With DFT (PBEsol), we obtain for N<sub>i</sub><sup>0</sup> in monoclinic Zr<sub>4</sub>BN<sub>2</sub> (P2<sub>1</sub>/m) (28-atom supercell, elemental reference states) (remark: doubtful: it relaxed to a cell whose proportions differ from the given one's by over 8%) a defect formation energy of -2.7 eV.

Calculations on a (110) slab of tetragonal IrNi<sub>4</sub> (I4/m) (11.9 Å thick film) with DFT-LDA (remark: doubtful: the smearing may have much effect on the result) yield a net moment of 0.0 μB/atom.

Calculations on a (001) slab of monoclinic Pt<sub>2</sub>Pd<sub>5</sub> (C2/m) (18.2 Å thick film) with HSE06 hybrid DFT yield a density of states within about 0.2 eV of the Fermi level of 1.107 states/eV per atom.

With HSE06 hybrid DFT, we obtain for the (110) surface of Ba2YOsO6 (Fm-3m) (11.8 Å film) (remark: not the ground state) a largest spin moment on one atom of 1.667 μB.

Calculations on a (100) slab of orthorhombic Sc<sub>3</sub>Ir<sub>2</sub>Cu (Cmmm) (9.1 Å thick film) with r2SCAN meta-GGA yield a density of states within about 0.2 eV of the Fermi level of 0.546 states/eV per atom.

Calculations on Va<sub>Ga</sub><sup>0</sup> in tetragonal AgGaAl<sub>5</sub> (P4/mmm) (supercell of 28 atoms) with HSE06 hybrid DFT yield a density of states within about 0.4 eV of the Fermi level of 0.352 states/eV per atom.

Calculations on a Cl(Se) center (site 1 of 2) in Cu2HgSnSSe3 (Cm) (1 in every 12 substituted) with HSE06 hybrid DFT (remark: doubtful: it includes the strain energy of another functional's geometry) yield a substitution energy of 0.5 eV.

Calculations on monoclinic Ga<sub>2</sub>Si<sub>2</sub>O<sub>7</sub> (P2<sub>1</sub>/c) with HSE06 hybrid DFT yield a lattice constant a of 4.745 Å, a lattice constant b of 9.422 Å, a lattice constant c of 5.560 Å, a density of 4.209 g/cm³, a mean distance to the nearest neighbour of 1.654 Å and a β of the conventional cell of 102.5 °.